Within r2SCAN+U, CoO4Zn3 (Pmn21, #31) is found to have a nearest neighbours (Zn–O) of 1.97 Å and a nearest neighbours (Co–O) of 1.99 Å. Within r²SCAN, Ag2Se2O7 (P-1) is found to have a hole mass (at 24° from [10−1]) of 4.4 m_e, a hole mass (at 4° from [111]) of 5.8 m_e and a hole mass (at 20° from [1−10]) of 23 m_e.